DFT results

When a sheet of PdPtAsI is calculated with SCAN (remark: doubtful), the work function is 4.93 eV.

When a 2D sheet of neodymium lanthanum telluride NdLaTe6 is calculated with LDA (remark: doubtful), the work function is 5.31 eV.

We ran PBE on a sheet of Re2S3Se (remark: doubtful) and found that its work function is 4.32 eV.

When a 2D sheet of niobium tungsten molybdenum sulfide Nb2W2MoS10 is calculated with HSE06, the work function is 6.11 eV.

We ran r2SCAN on a 2D sheet of HfSTe and found that its work function is 4.95 eV.

We ran rev-vdW-DF2 on a 2D sheet of GeBiSbS4 (uniaxially strained in-plane by +4%, normal to a shortest lattice vector, remaining dimensions unchanged) (remark: doubtful) and found that its work function is 6.34 eV.

We ran optB88-vdW on a 2D sheet of titanium tin tantalum sulfide TiSnTaS6 (remark: doubtful) and found that its work function is 5.97 eV.

We ran PBE on a 2D sheet of manganese gallium sulfide MnGa2S4 (biaxial in-plane strain ε = +2.25%) (remark: doubtful) and found that its work function is 5.66 eV.